According to PET-OMat-S+D3(BJ) (machine-learned potential), a substitutional selenium impurity at the silicon site (Se_{Si}) in CdI2-type SiS2 (1 in every 9 substituted) has a substitution energy of 2.77 eV.